Computed values

r²SCAN predicts that a (101̄0)-oriented surface of Ca-Ru-Be compound CaRu₂Be₃ in P6/mmm, no. 191 has a surface formation energy of 1.67 J m⁻².
r²SCAN gives a (101̄0)-oriented surface of Ca-Ir-Be compound Ca₂IrBe in P3̄m1, no. 164 a surface formation energy of 0.73 J m⁻².
r²SCAN gives a (101̄0)-oriented surface of Li-Pd compound Li₂Pd in P6/mmm, no. 191 a surface formation energy of 0.74 J m⁻².
r2SCAN+rVV10 gives a (110)-oriented surface of Y-Zr-Rh compound YZrRh₂ in Pm3̄m, no. 221 a surface formation energy of 1.57 J m⁻².
r2SCAN+rVV10 gives a (001)-oriented surface of barium nickel silicide (BaNi₂Si₂) in Cmcm, no. 63 (no spin) a surface formation energy of 1.02 J m⁻².
r2SCAN+rVV10 gives a (101)-oriented surface of lanthanum platinum germanide (LaPtGe) in I4₁md, no. 109 a surface formation energy of 1.45 J m⁻².
r²SCAN predicts that a (010)-oriented surface of magnesium fluoride (MgF₂) in Pbcn, no. 60 has a surface formation energy of 0.89 J m⁻².
r2SCAN+rVV10 gives a (110)-oriented surface of YSbS in I4/mmm, no. 139 a surface formation energy of 0.55 J m⁻².
GGA-PBE gives the (001) surface of Ba4Bi2O in I4/mmm a surface formation energy of 0.25 J m⁻².
r²SCAN predicts that a (101̄2)-oriented surface of Ga₅AlB₆O₁₈ in P3̄, no. 147 has a surface formation energy of 1.14 J m⁻².
r2SCAN+D4 gives a (0001)-oriented surface of AlGeS in R3̄m, no. 166 a surface formation energy of 0.10 J m⁻².
r2SCAN+rVV10 gives a (210)-oriented surface of Zr-W-Tc compound Zr₂WTc in Fm3̄m, no. 225 a surface formation energy of 2.43 J m⁻².
GGA-PBE predicts that a (0001)-oriented surface of Li-Re-Ir compound LiReIr₂ in P6̄m2, no. 187 has a surface formation energy of 1.21 J m⁻².
r2SCAN+rVV10 predicts that a (021)-oriented surface of lithium titanium chloride (Li₂TiCl₆) in C2/m, no. 12 has a surface formation energy of 0.22 J m⁻².
r2SCAN+rVV10 predicts that the (103) surface of BaPd2Sb2 in I4/mmm has a surface formation energy of 0.70 J m⁻².
r2SCAN+rVV10 predicts that the (10-13) surface of Ti2AlN in P63/mmc has a surface formation energy of 2.43 J m⁻².
r²SCAN predicts that a (100)-oriented surface of rocksalt HfN in Fm3̄m, no. 225 has a surface formation energy of 1.67 J m⁻².
r2SCAN+rVV10 gives the (20-1) surface of NbOCl3 in Cc a surface formation energy of 0.18 J m⁻².
r2SCAN+rVV10 gives the (0001) surface of Cd2OF2 in P-3m1 a surface formation energy of 0.37 J m⁻².
r²SCAN gives a (001)-oriented surface of rubidium palladium phosphide (RbPd₂P₂) in P4/mmm, no. 123 a surface formation energy of 0.31 J m⁻².
r2SCAN+rVV10 gives a (001)-oriented surface of potassium platinum germanide (KPtGe₃) in I4mm, no. 107 a surface formation energy of 0.79 J m⁻².
r²SCAN predicts that a (110)-oriented surface of Lu-Y-Ir compound LuYIr₂ in Fm3̄m, no. 225 has a surface formation energy of 1.65 J m⁻².
GGA-PBE gives the (001) surface of BaIr in P4/nmm (remark: perhaps lowered by a distortion) a surface formation energy of 0.28 J m⁻².
r²SCAN gives a (110)-oriented surface of Pa in I4/mmm, no. 139 a surface formation energy of 1.46 J m⁻².
GGA-PBE predicts that the (20-21) surface of UB2 in P6/mmm has a surface formation energy of 2.95 J m⁻².
r²SCAN predicts that a (0001)-oriented surface of Cs-Pt-Au compound CsPt₂Au in R3̄m, no. 166 has a surface formation energy of 0.38 J m⁻².
r²SCAN gives the (101) surface of DyPdAuSi2 in I-4m2 a surface formation energy of 1.46 J m⁻².
r²SCAN gives a (101̄0)-oriented surface of β-V₂N in P3̄1m, no. 162 a surface formation energy of 3.02 J m⁻².
r²SCAN gives the (001) surface of Ca2CuSi in Amm2 a surface formation energy of 0.57 J m⁻².
GGA-PBE predicts that a (110)-oriented surface of Sr-Au-Sn compound SrAuSn₃ in I4mm, no. 107 has a surface formation energy of 0.41 J m⁻².
r2SCAN+rVV10 gives a (110)-oriented surface of hafnium copper antimonide (Hf₂CuSb₃) in P4̄m2, no. 115 (another cut) a surface formation energy of 1.25 J m⁻².
r²SCAN predicts that a (111)-oriented surface of L12 InLa₃ in Pm3̄m, no. 221 has a surface formation energy of 0.78 J m⁻².